Simulation summary

Formula  Space group  System  Method  Remark  Result  lab value
KHg₂  P6/mmm  -  DFT-r2SCAN  -  D_calc 7.85 g/cm^3; cohesive energy per atom 0.88 eV per atom; total density of states (TDOS) at EF 0.508 per eV per atom  KHg2 (α, KHg2 type, orthorhombic, Imma): density 7.95 g/cm³
VWReS₆  P6₃/m  -  r2SCAN+rVV10  -  mean atomic volume 18 Å³/atom  -
Na2Al4O7  P-1  -  DFT-PBEsol  without LO-TO splitting  top zone-centre optical mode 960 cm⁻¹  -
Tl₂LaSbS₄  P1  no spin  r2SCAN+rVV10  -  shear modulus μ 14.3 GPa; modulus of elasticity 37.3 GPa  -
MgAs2Cl2  R-3m  -  HSE06+D3  -  theoretical smallest direct band-gap energy Eg,dir 2.80 eV; D_calc 3.56 g/cm^3; energy above the convex hull of competing phases 44 meV/atom  -
Y₃AlO  Pm3̄m  -  DFT-r2SCAN  -  compression modulus 89 GPa  -
CaAg₂Al₃  P6/mmm  -  r2SCAN, for the best-conducting or the mean polarisation  above a zero of ε1 at 1.09 eV that is too damped to count  energy ħω_pl of the lowest plasma resonance (highest-conductivity or mean polarisation) 12.20 eV  -
TbRe₂  P6₃/mmc  -  DFT-r2SCAN  -  enthalpy of formation -0.2 eV per atom  -
Sc₃Sb₂Te  P6₃/mmc  spin-orbit: if heavy  the bands' velocities (r2SCAN, with PBEsol's spin-orbit correction)  -  Drude plasma energy at the r2SCAN level, with any correction for the spin-orbit interaction 2.76 eV  -
3C-SiC  -  temperature: 300  DFT-HSE06  -  HSE06 BTE lattice thermal conductivity κL in the best-conducting direction at 300 K 517.82 W/(m·K); Tr(κL)/3 of the isotope-pure crystal at 300 K from the phonon Boltzmann equation with HSE06 615.14 W/(m·K); fraction of the scattering of heat-carrying phonons arising from four-phonon (4ph) processes in an HSE06 Boltzmann transport calculation at 300 K 1.3 %; cutoff MFP giving half of the total lattice thermal conductivity at 300 K by the BTE with the HSE06 hybrid functional 479.6 nm; HSE06 lattice thermal conductivity in the a direction at 300 K from the phonon BTE 517.82 W/(m·K); κL along b at 300 K (BTE, HSE06) 517.82 W/(m·K)  thermal conductivity 4.9 W/(cm K) (β)
AgGaAl₂Sb₂Te₂  P4̄m2  -  r2SCAN+rVV10  -  enthalpy of formation -0.3 eV per atom  -
CaNiO₂  R3̄m  -  DFT-r2SCAN  -  enthalpy of formation -2.1 eV per atom  -
ordered Ga₀.₅Al₀.₅P  Pna2₁  -  DFT-r2SCAN  -  enthalpy of formation -0.6 eV per atom  -
Ba₃AlO₄F  I4/mcm  -  DFT-r2SCAN  -  high-frequency dielectric constant 3.50; min ω_opt(Γ) 35 cm⁻¹; highest phonon frequency at Γ with the non-analytical term correction 771 cm⁻¹  -
CuPd₃O₄  Pmna  -  r2SCAN+U  -  E(lowest non-FM order) − E(FM) -32 meV per magnetic atom  -
NbI4  Cmc21  -  DFT-HSE06  -  theoretical bandgap 1.0 eV  -